When Si3Ge2Sn [#156] (-2.4% [0001] uniaxial strain, lateral dimensions fixed) is calculated with HSE06, the theoretical band gap is 0.51 eV.